| Formula | Symmetry | System | Functional | Result |
|---|---|---|---|---|
| tetragonal BaLi2Se2 | I4/mmm | - | PBEsol | frequency of the lowest Γ-point optical mode (negative values denote imaginary frequencies) 69.19 cm-1; average high-frequency dielectric constant 5.910; lattice thermal conductivity (κxx + κyy + κzz)/3 at 300 K 2.793 W/m·K; phonon thermal conductivity κph in the plane normal to c at 300 K 3.062 W/m·K; lattice thermal conductivity in the c direction at 300 K 2.256 W/m·K; isotopically pure lattice thermal conductivity κ_pure at 300 K, averaged over x, y and z 2.959 W/m·K |
| tetragonal YInGa2N4 | I-4 | biaxially strained by -3.6% in the (001) plane | r²SCAN | frequency of the lowest Γ-point optical mode (negative values denote imaginary frequencies) 139.3 cm-1; average high-frequency dielectric constant 6.279; directionally averaged long-wavelength refractive index 2.506; optical birefringence (extraordinary minus ordinary) -0.008 |
| PdSn4 | Ccce | - | r²SCAN | frequency of the lowest Γ-point optical mode (negative values denote imaginary frequencies) 41.50 cm-1 |
| cubic CaMgAl2 | Fm-3m | - | SevenNet-l3i5 (machine-learned potential) | frequency of the lowest Γ-point optical mode (negative values denote imaginary frequencies) 189.7 cm-1 |